Formula & Symmetry & Method & Remark & Onset of direct absorption at 1 per μm [eV] & Calculated onset above band gap [eV] & Onset of direct absorption at 10 per μm [eV] & Direct absorption at 589 nm [per μm] & Efficiency of an ideal solar cell 0.5 μm thick by direct absorption [%] \\
\hline
BiTaO4 (bismuth orthotantalate) & No. 2 & r2SCAN shifted to the HSE06 gap+SOC & - & 4.05 & 0.19 & 4.33 & 0.00 & 0.0 \\
Na3Bi2Cl9 & No. 150 & r2SCAN+rVV10 shifted to the HSE06 gap & - & 4.33 & 0.15 & 4.37 & 0.00 & 0.0 \\
Na4FeH6 & No. 128 & r2SCAN shifted to the HSE06 gap & - & 3.63 & 0.30 & 5.43 & 0.00 & 0.9 \\
In2ZrBr4Cl2 & No. 12 & r2SCAN+rVV10 shifted to the HSE06 gap & - & 3.23 & 0.38 & 3.46 & 0.00 & 2.5 \\
DyI2Cl & No. 12 & r2SCAN+rVV10 shifted to the HSE06 gap & 4f levels left out & 4.16 & 0.37 & 4.36 & 0.00 & 0.0 \\
NaSr3SbO6 & R-3c & r2SCAN shifted to the HSE06 gap & - & 5.27 & 0.45 & 5.95 & 0.00 & 0.0 \\
LiSrTiF6 & No. 9 & r2SCAN+U shifted to the HSE06 gap & - & 8.10 & 4.70 & 8.33 & 0.00 & 0.1 \\
Na3TlCl6 & C2 & r2SCAN+rVV10 shifted to the HSE06 gap & - & 3.89 & 0.18 & 4.04 & 0.00 & 0.1 \\
C14H11ClN2OS & No. 2 & r2SCAN+rVV10 shifted to the HSE06 gap & - & 3.27 & 0.04 & 3.34 & 0.00 & 2.5 \\
BaFeP2O7 & No. 14 & r2SCAN+U shifted to the HSE06 gap & - & 4.73 & 0.50 & 6.91 & 0.00 & 0.0 \\
Na2Ti4O9 & C2/m & r2SCAN shifted to the HSE06 gap & - & 4.82 & 0.03 & 5.09 & 0.00 & 0.0 \\
Ag2NbO2(PO4) & C2/m & r2SCAN shifted to the HSE06 gap & - & 4.35 & 0.29 & 4.90 & 0.00 & 0.0 \\